Computed values

We ran derived from AMSET without the carriers' screening of phonons (r2SCAN's bands fitted to HSE06's, with spin-orbit coupling), and from the phonons' Boltzmann equation (r2SCAN) on rhombohedral Ba4ZrO6 (R-3c, rhombohedral) and found that its figure of merit zT at 900 K and optimal hole doping, with κ_l scaled from its 300 K value is 0.087.

We ran derived from AMSET without the carriers' screening of phonons (r2SCAN's bands fitted to HSE06's, with spin-orbit coupling), and from the phonons' Boltzmann equation (r2SCAN+rVV10) on trigonal MgCdTeS (P3m1, trigonal) and found that its figure of merit zT at 900 K and optimal hole doping, with κ_l scaled from its 300 K value is 0.275.

When tetragonal AgCd2GaTe4 (I-42m, tetragonal) is calculated with derived from AMSET without the carriers' screening of phonons (r2SCAN's bands fitted to HSE06's, with spin-orbit coupling), and from the phonons' Boltzmann equation (r2SCAN+rVV10), the figure of merit zT at 900 K and optimal hole doping, with κ_l scaled from its 300 K value is 1.40.

When MgZn4Te5 (I-4) (temperature: 900, bands: hse06, carriers: holes, doping: 19) is calculated with derived from AMSET without the carriers' screening of phonons (r2SCAN's bands fitted to HSE06's, with spin-orbit coupling), and from the phonons' Boltzmann equation (r2SCAN), the figure of merit zT at 900 K and optimal hole doping, with κ_l scaled from its 300 K value is 0.332.